1. N_O accompanied by added F near the interface of an a-SiO2 layer on a-InGaZnO4 (model #2), depth in a-InGaZnO4 = 3.5 Å, relative to interface 1: HISS (remark: one site in one model; a metastable level in HSE06; the glass itself may hold the carrier; includes a wider rearrangement of the stack; an unsure charge correction; the same calculation in HSE06 missed its lab check) ε(+3/+2) − E_VBM, a-InGaZnO4 2.83 eV